Q: What does LDA give for Li4PbSe2I2 (P4/mmm, tetragonal)?
A: The calculated maximum bandgap in the neighbourhood of the Fermi energy is 0.714 eV and the calculated occupied-unoccupied gap is 0.714 eV.

Q: What does HSE06 give for KLaTi2O6 (Amm2, orthorhombic)?
A: The calculated maximum bandgap in the neighbourhood of the Fermi energy is 3.392 eV and the calculated occupied-unoccupied gap is 3.392 eV.

Q: What does PBE give for Hg substituting for Ga in GaAl3Sb4 (R3m) (1 in 4)?
A: The calculated maximum bandgap in the neighbourhood of the Fermi energy is 0.243 eV and the calculated occupied-unoccupied gap is 0.000 eV.

Q: What does WC give for Te-site As in Li2Cu2SeTe (P4mm, tetragonal) (1 in every 4 substituted)?
A: The calculated maximum bandgap in the neighbourhood of the Fermi energy is 0.616 eV and the calculated occupied-unoccupied gap is 0.000 eV.